{"compound": "ordered Hg₀.₂₅Zn₀.₇₅S", "space_group": "R3m", "method": "r²SCAN+SOC", "calculated band gap [eV]": 1.26}
{"compound": "ScMo₅", "space_group": "C2/m", "system": "(001) in-plane biaxial strain of +0.75%", "method": "HSEsol", "calculated band gap [eV]": 0.00}